DFT results

formula & symmetry & system & theory & remark & substitutional energy [eV] \\
\hline
NaYC$_2$O$_6$ & C2, no. 5 & boron substitutional on carbon (B$_{\mathrm{C}}$), 1-in-6 replacement & DFT (PBE) & - & -0.6 \\
InAlAsSb & R3m, no. 160 & germanium substitutional on aluminum (Ge$_{\mathrm{Al}}$), 1-in-7 replacement & WC & doubtful: it includes the strain energy of another functional's geometry & 1.2 \\